Calculated properties

- ZrN (zirconium nitride) (space group Fm-3m, cubic), constant hydrostatic P = 8 GPa, tension ∥ [111], other σ_ij relaxed, σ and ε referenced to the state under P alone: DFT (r2SCAN) (remark: past the first instability in r2SCAN) true stress at 22.5% elongation 73.2 GPa, true stress at 25% elongation 79.7 GPa, true stress at 27.5% elongation 85.4 GPa, true stress at 30% elongation 90.6 GPa, true stress at 32.5% elongation 95.2 GPa, true stress at 35% elongation 99.2 GPa